crystal & symmetry & functional & result \\
\hline
Sb1 Sn2 Te2 & I4/mmm, No. 139 & r2SCAN & solar absorptance αs (flat surface) 26 %; −ε1/ε2 at 633 nm 0.72; reflectance R at λ = 633 nm 76 %; visible light transmittance of a film 10 nm thick 13 %; reflectance difference between polarizations at 633 nm 3 points; imaginary part of the interband dielectric function averaged over 800–2500 nm 84.6 \\
Sc3AuHg2N2 & P-3m1 & r2SCAN+rVV10 & solar absorptance αs (flat surface) 44 %; −ε1/ε2 at 633 nm 0.00; reflectance R at λ = 633 nm 54 %; reflectance difference between polarizations at 633 nm 5 points \\
Al1 Ga1 Pd1 & F-43m, No. 216 & r2SCAN & solar absorptance αs (flat surface) 19 %; −ε1/ε2 at 532 nm 1.88; reflectance R at λ = 532 nm 73 %; visible light transmittance of a film 10 nm thick 57 % \\
PbHf2N3 & R-3m & r2SCAN+rVV10 & solar absorptance αs (flat surface) 61 %; −ε1/ε2 at 633 nm 0.00; reflectance R at λ = 633 nm 33 % \\